{"compound": "the reaction SiHCl* → SiCl* + H* on Si/Ti-terminated C54-TiSi2(131) (axes a < b < c)", "method": "optB88-vdW//rev-vdW-DF2", "remark": "not checked against measurements", "reaction energy with each species adsorbed separately [eV]": 0.33}
{"compound": "amorphous SiO2 with 4.1 OH per nm²", "system": "band of the Si-O stretch of OH bonded to Si (the lower in wavenumber of 2 such; one mode per cell) at the reacting site before the step O-H* + O-Si(nPr)Cl2* → (O)2Si(nPr)Cl* + HCl (earlier: Si(nPr)Cl3 binds at O-H and loses Cl as HCl), 1.5 nm² cell", "method": "rev-vdW-DF2", "remark": "not checked against measurements; one small patch, and a learned potential made the glass", "infrared band strength per cell for out-of-plane polarisation [km/mol]": 9.6}